When N substituting for C in α-Ta2C (P-3m1) (1 in 9) is calculated with PBEsol, the electronic density of states near the Fermi level (within about 0.4 eV) is 0.283 states/eV per atom.
We ran PBEsol on a neutral vacant niobium site (next to 6 N) in hexagonal CN2Nb3 (P-6m2) (24 atoms/cell) and found that its electronic density of states near the Fermi level (within about 0.4 eV) is 0.380 states/eV per atom.
When a neutral S-on-Se antisite (next to 2 Sn and 1 Zr) in ZrSnS2Se2 (Pm) (24-atom cell) is calculated with r²SCAN+rVV10 (remark: doubtful), the electronic density of states near the Fermi level (within about 0.4 eV) is 0.116 states/eV per atom.
When a neutral germanium-on-silicon antisite defect (next to 3 C) in monoclinic ordered Si2.5Ge0.5C2 (Cm) (30 atoms/cell) is calculated with PBEsol (remark: doubtful: it relaxed to a cell whose proportions differ from the given one's by over 8%), the electronic density of states near the Fermi level (within about 0.4 eV) is 0.092 states/eV per atom.